{"compound": "orthorhombic Ti2Pd2GeSi", "space_group": "Pmn21", "method": "SevenNet-0 (machine-learned potential)", "energy of formation [eV/atom]": -0.81}
{"compound": "CdZn3SO3", "space_group": "Pm", "system": "+1.5% biaxial strain in the (001) plane", "method": "PBE+D4", "calculated band gap [eV]": 0.34}
{"compound": "hexagonal B2NP", "space_group": "P-6m2", "method": "rev-vdW-DF2", "lowest optical phonon at the zone centre (negative if imaginary) [cm⁻¹]": -206.5}
{"compound": "rhombohedral ScAlO3", "space_group": "R3c", "system": "-1.2% uniaxial strain along [0001]", "method": "RPBE", "energy relative to the unstrained cell [meV/atom]": 0.983, "uniaxial stress, positive in tension [GPa]": -2.569}